First-principles data

compound & case & functional & remark & result \\
\hline
bare TiN (100) substrate & C atom (bonded to O and Ru; one of 2 alike) of intact adsorbed tricarbonyl(1,3-cyclohexadiene)ruthenium, surface coverage 0.86 nm⁻² & PBEsol ΔSCF on r2SCAN+rVV10 geometries & its lab check passed, but had no case like this & Fermi-referenced C 1s XPS binding energy calibrated to a single measured peak 286.31 eV \\
equilibrium in water between reactants [VO$_2$(OH)$_2$]⁻ + C$_4$H$_6$O$_6$ and products [VO$_2$(C$_4$H$_4$O$_6$)(H$_2$O)]⁻ + H$_2$O & ligand, in any protonation state: L-tartrate & PBE0-D3(BJ)/SMD//B3LYP-D4 with 12 explicit outer waters & not checked against measurements, and ωB97M-V/SMD's mean absolute error on binding constants is 1.8 log units & decadic logarithm of K$_{eq}$ at 25 °C 3.3 \\
Sr–Xe pair (neutral atoms, isolated) & lowest state found, referenced to the free atoms & scalar-relativistic MP2 & not checked against measurements & two-body interaction energy at 2.6 Å separation 1.861 eV; two-body interaction energy at 2.8 Å separation 1.071 eV; two-body interaction energy at 3 Å separation 0.645 eV; two-body interaction energy at 3.25 Å separation 0.361 eV; two-body interaction energy at 3.5 Å separation 0.206 eV; two-body interaction energy at 3.75 Å separation 0.111 eV \\
gaseous SeH(SiH3)⁺ & doublet, cation of: hydrido(silyl)selenium & ωB97X-D3(BJ) & - & ZPVE 0.885 eV; ω$_{min}$ (harmonic) 142 1/cm; highest harmonic frequency ω$_{max}$ 2448 1/cm \\